Within HSE06 ΔSCF on r2SCAN geometries, the point defect P_Ga in GaP (charge +2, atom: Ga with 4 P at 2.34 to 2.44 Å, 3.9 Å from the defect) (remark: such values missed their lab check, which had only other elements) is found to have a core-level Ga 2p binding-energy shift (relative to the perfect crystal) of 0.67 eV.

orthorhombic ScPt₂Si (Cmcm, orthorhombic) (after r2SCAN structural relaxation, unit cell with a < c < b) was studied in LAK, where its ballistic conductance per area (across the (001) plane) equals 0.269 ×10¹⁵ S/m², its ballistic conductance per area (across the (100) plane) equals 0.471 ×10¹⁵ S/m², its ballistic conductance per area (across the (010) plane) equals 0.234 ×10¹⁵ S/m², its ballistic conductance per area (across the (110) plane) equals 0.458 ×10¹⁵ S/m², its ballistic conductance per area (across the (101) plane) equals 0.423 ×10¹⁵ S/m² and its ballistic conductance per area (across the (011) plane) equals 0.272 ×10¹⁵ S/m².

Within B2GP-PLYP-D3(BJ)//ωB97X-D3(BJ), the gas-phase dissociative electron attachment e⁻ + GeCl2(OEt) → GeCl(OEt)⁻ + Cl (remark: not checked against measurements) is found to have a thermochemical threshold energy at 0 K of 1.05 eV.

Within HSE06 hybrid DFT, N_O defect near the interface between amorphous HfO₂ and the amorphous InGaZn₄O₇ beneath it (a-InGaZn₄O₇ side of interface 1, d = 6.7 Å) (remark: one site in one model; includes a wider rearrangement of the stack; this method missed its lab check) is found to have a transition level above valence band of amorphous InGaZn4O7 (+3/+2) of 1.24 eV.

N2H4 adsorbed on Si(100)-(2×1), with one OH and one H on each dimer, and every OH on the same side of the row (coverage 0.85 per nm², intact) was studied in r2SCAN+rVV10, where its deformation energy of the surface equals 0.26 eV, its deformation energy of the adsorbate equals 0.00 eV, its interaction energy of the deformed adsorbate and surface equals -1.12 eV, its nonlocal dispersion term of the adsorption energy equals -0.16 eV, its zero-point energy change on adsorption equals 0.08 eV and its highest harmonic wavenumber of the adsorbate equals 3541 cm-1.

dissociative ionisation of gas-phase Si₂Cl₆ by electron impact, giving SiCl₃⁺, neutral SiCl₃ and 2 outgoing electrons was studied in PBE0-D3(BJ)//ωB97X-D3(BJ) (remark: not checked against measurements), where its thermochemical threshold energy at 0 K equals 11.13 eV.

Ta on Si's site in zinc-blende SiGe (F-43m) (an ordered alloy, charge +1, atom: Ge with 4 Si at 2.39 to 2.45 Å and 1 Ta at 3.00 Å, 3.0 Å from the defect) was studied in r2SCAN ΔSCF (remark: such values missed their lab check; one k-point can split like atoms by about 0.3 eV), where its core-level Ge 2p binding-energy shift (relative to the perfect crystal) equals 0.49 eV, its initial-state part of the Ge 2p shift (relative to the perfect crystal) equals 0.56 eV and its final-state (screening) part of the Ge 2p shift (relative to the perfect crystal) equals -0.07 eV.

Within PBEsol on HSE06 geometries, the Mg_Si-F_O associate in quartz (SiO₂) (P3₂21, trigonal) (charge 0, spin 1/2, about C1 symmetry, nucleus: F with 1 Si at 1.63 Å and 1 Mg at 1.95 Å, part of the defect, 2.98 Å from the atom with the most spin) (remark: HSE06, which gave the structure, may spread the hole too far) is found to have a net spin on the atom (in its Voronoi cell) of -0.001 electrons.

a 6-atom Ir cluster on bare IrO2(110) (lowest form found, unreacted with the surface) was studied in r2SCAN+rVV10 (remark: this method missed its lab check; may include a change of the surface itself; the thin slab distorts), where its binding energy per atom against isolated adatoms (positive if bound) equals 1.65 eV and its energy to detach one atom as an isolated adatom equals 1.34 eV.

Within PBEsol ΔSCF on r2SCAN+rVV10 geometries, an O atom (in O3Ru; bonded to Ru, and to Ru of the surface) of the adsorbed product of the step RuO4 → RuO3* + O* on bare Ru(0001) (coverage 0.99 per nm²) (remark: its lab check passed, but had no case like this; the product may have lower forms) is found to have a core-level O 1s binding energy (from the Fermi level, calibrated to one measured line) of 529.71 eV.

Within ωB97M-V/SMD//B3LYP-D4 with 12 explicit outer waters, the aqueous complexation reaction [In(H₂O)₆]³⁺ + C₂F₃O₂⁻ = [In(C₂F₃O₂)(H₂O)₅]²⁺ + H₂O (ligand, in any protonation state: trifluoroacetate) (remark: this method missed its lab check; the method's mean absolute error on like measurements is 1.8 log units) is found to have a log10 of the binding constant at 25 °C of 1.8 and a standard Gibbs energy of reaction at 25 °C of -10.5 kJ/mol.

SiH₃Cl* dissociation to SiH₂Cl* + H* on Si-terminated PtSi(011) (cell axes ordered b < a < c) was studied in RPBE//rev-vdW-DF2 (remark: not checked against measurements), where its reaction energy (each species adsorbed separately) equals -1.35 eV.

A full inhibitor layer of aniline (bound by aniline → aniline*) on Pt(111) (clean surface) (1.8 molecules per nm² in a 1.67 nm² surface cell) was studied in transition-state theory on optB88-vdW//r2SCAN+rVV10 (remark: r2SCAN+rVV10 missed its lab check on layers' densities and losses), where its log10 of the rate constant of molecular desorption in s⁻¹ (150 °C) equals 5.4, its log10 of the rate constant of molecular desorption in s⁻¹ (250 °C) equals 8.2, its log10 of the rate constant of molecular desorption in s⁻¹ (350 °C) equals 10.0 and its log10 of the rate constant of molecular desorption in s⁻¹ (450 °C) equals 11.3.

the TiC(100)-supported Co_6 cluster (bare support) (most stable structure located, not reacted with the substrate) was studied in RPBE (remark: the same calculation in r2SCAN+rVV10 missed its lab check), where its binding energy per atom against isolated adatoms (positive if bound) equals 0.86 eV, its energy per atom relative to the bulk metal equals 0.92 eV, its binding energy per atom against free atoms (positive if bound) equals 3.43 eV and its energy to split into adsorbed clusters of 3 and 3 atoms equals 1.56 eV.

Within r2SCAN with semicore states, an O atom (bonded to 2 In, 1 Ga and 1 Zn at 1.93 to 2.27 Å) in amorphous InGaZnO_x (In/Ga/Zn molar ratio 1/2/1) (quenched structure 2, no defects) (remark: such values missed their lab check; a learned potential made the glass) is found to have a quadrupole coupling C_Q of ¹⁷O of -1.93 MHz.

Within r2SCAN meta-GGA, an O atom (bonded to 2 In and 1 Ga; 3.90 Å from the defect) at an O vacancy (charge 0; the missing O was bonded to 1 Ga and 2 Zn; nearest metals Zn at 1.4 Å, Zn at 1.6 Å, Ga at 1.6 Å, Zn at 3.5 Å and Ga at 3.6 Å) in reduced-density amorphous InGaZnO₄ (ρ = 5.24 g cm⁻³) (remark: not checked against measurements; a learned potential made the glass; with the core hole its sign may differ) is found to have an initial-state O 1s binding-energy shift (relative to its element's mean in the defect-free film) of -0.62 eV and an initial-state O 1s binding-energy shift (relative to the same atom without the defect) of 0.01 eV.